First-principles data

At the PBEsol ΔSCF on r2SCAN+rVV10 geometries level, a C atom (in C2H5; bonded to 3 H and C) of reacted GaEt3 (split into C4H10Ga (on Si) and C2H5 (on Si)) on pristine p(2×2)-reconstructed Si(100) with buckled dimers (surface coverage 0.85 nm⁻²) (remark: its lab check passed, but had no case like this; other products may be lower) shows a C 1s binding energy (referenced to the vacuum level of the adsorbate-free surface, calibrated to one measured line) of 289.69 eV.
At the r2SCAN ΔSCF on r2SCAN+rVV10 geometries level, a C atom (in C2H6Al; bonded to 3 H and Al, and to Al of the surface) of reacted AlMe3 (split into C2H6Al (on Al and O) and CH3 (on Al)) on bare non-crystalline Al2O3 (surface coverage 0.90 nm⁻²) (remark: its lab check passed, but had no case like this; one small patch, and a learned potential made the glass; other products may be lower) shows a C 1s binding energy (referenced to the vacuum level of the adsorbate-free surface, calibrated to one measured line) of 290.60 eV.
According to r2SCAN ΔSCF on r2SCAN+rVV10 geometries, a C atom (in a molecule with no bond to the surface; bonded to 3 H and C; one of 2 alike) of intact adsorbed Ru(EtCp)2 on pristine NiAl(110) (surface coverage 1.08 nm⁻²) (remark: its lab check passed, but had no case like this; the hole is probably overscreened in this small cell) has a C 1s binding energy (referenced to the Fermi level, calibrated to one measured line) of 284.55 eV.
At the PBEsol ΔSCF on r2SCAN+rVV10 geometries level, a C atom (bonded to H, 2 C and Ru; C-C 1.43 Å, C-Ru 2.22 Å; one of 2 alike) of gaseous (2,4-dimethylpentadienyl)(ethylcyclopentadienyl)ruthenium (Ru(EtCp)(dmpd)) (isolated, in vacuum) (remark: its lab check passed, but lacked some of these elements) shows a C 1s BE (vs. E_vac, one-point calibration to experiment) of 289.91 eV and a C 1s binding energy shift relative to C bonded to 4 H in gas-phase CH4 of -0.93 eV.
At the r2SCAN ΔSCF on r2SCAN+rVV10 geometries level, a C atom (in C2H6N; bonded to 3 H and N; one of 2 alike) of the adsorbed product of the step SiMe3(NMe2) → SiMe3* + NMe2* on pristine platinum (111) substrate (surface coverage 0.94 nm⁻²) (remark: its lab check passed, but had no case like this; the program warned about the relaxation's electronic state; the product may have lower forms) shows a C 1s binding energy (referenced to the Fermi level, calibrated to one measured line) of 284.77 eV.
At the HSE06 ΔSCF on r2SCAN+rVV10 geometries level, a C atom (bonded to O and 2 C; one of 6 alike) of gaseous tris(acetylacetonato)indium (In(acac)3) (isolated, in vacuum) (remark: its lab check passed, but lacked some of these elements) shows a C 1s BE (vs. E_vac, one-point calibration to experiment) of 292.41 eV and a C 1s binding energy shift relative to C bonded to 4 H in gas-phase CH4 of 1.57 eV.
According to HSE06 ΔSCF on r2SCAN+rVV10 geometries, a C atom (bonded to 3 H and O; one of 2 alike) of gaseous dimethoxydimethylsilane (SiMe2(OMe)2) (isolated, in vacuum) has a C 1s BE (vs. E_vac, one-point calibration to experiment) of 292.18 eV and a C 1s binding energy shift relative to C bonded to 4 H in gas-phase CH4 of 1.34 eV.
At the r2SCAN ΔSCF on r2SCAN+rVV10 geometries level, a C atom (in C3H8N; bonded to 3 H and C) of reacted Zr(NEtMe)4 (split into C9H24N3Zr (on O and Si) and C3H8N (on Si)) on dehydrated amorphous SiO2 with strained, exposed Si sites and 1.4 free OH/nm² (surface coverage 0.69 nm⁻²) (remark: its lab check passed, but had no case like this; one small patch, and a learned potential made the glass; the surface is metastable, as it has a lower form; other products may be lower) shows a C 1s binding energy (referenced to the vacuum level of the adsorbate-free surface, calibrated to one measured line) of 289.79 eV.
According to PBEsol ΔSCF on r2SCAN+rVV10 geometries, a C atom (bonded to 3 H and In; one of 3 alike) of gaseous trimethylindium (InMe3) (isolated, in vacuum) (remark: its lab check passed, but lacked some of these elements) has a C 1s BE (vs. E_vac, one-point calibration to experiment) of 289.47 eV and a C 1s binding energy shift relative to C bonded to 4 H in gas-phase CH4 of -1.37 eV.
At the RPBE ΔSCF on r2SCAN+rVV10 geometries level, a C atom (bonded to 2 H and C; one of 2 alike) of gaseous ethylene (C2H4) (isolated, in vacuum) shows a C 1s BE (vs. E_vac, one-point calibration to experiment) of 290.81 eV and a C 1s binding energy shift relative to C bonded to 4 H in gas-phase CH4 of -0.03 eV.
According to RPBE ΔSCF on r2SCAN+rVV10 geometries, a C atom (bonded to 3 H and N; C-N 1.46 Å) of intact adsorbed SiMe3(NMe2) on (2×2)-O_fcc/Ir(111) at θ_O = 0.25 (surface coverage 0.98 nm⁻²) (remark: its lab check passed, but had no case like this; at best metastable, as a reacted form is lower) has a C 1s binding energy (referenced to the Fermi level, calibrated to one measured line) of 285.37 eV.
At the PBEsol ΔSCF on r2SCAN+rVV10 geometries level, a C atom (bonded to 2 N and C) of gaseous N,N'-di-tert-butylacetamidine (HtBu-amd) (isolated, in vacuum) shows a C 1s BE (vs. E_vac, one-point calibration to experiment) of 291.87 eV and a C 1s binding energy shift relative to C bonded to 4 H in gas-phase CH4 of 1.03 eV.